{"compound": "Ba2Bi2O2Se3", "space_group": "C2/m, No. 12", "method": "r2SCAN+rVV10", "abs(CQ) for Bi [MHz]": 374, "frequency of the uppermost Bi NQR line [MHz]": 62.3, "EFG Vzz (O) [×10²¹ V/m²]": 8.35, "asymmetry parameter of the electric field gradient at O": 0.03, "abs(CQ) for O [MHz]": 5.17, "frequency of the uppermost O NQR line [MHz]": 1.55}
{"compound": "CuCoHfS4", "space_group": "Imma", "method": "r2SCAN", "abs(CQ) for Co [MHz]": 11.5, "frequency of the uppermost Co NQR line [MHz]": 2.46, "EFG Vzz (Hf) [×10²¹ V/m²]": 8.02, "asymmetry parameter of the electric field gradient at Hf": 0.02, "abs(CQ) for Hf [MHz]": 653, "frequency of the uppermost Hf NQR line [MHz]": 140}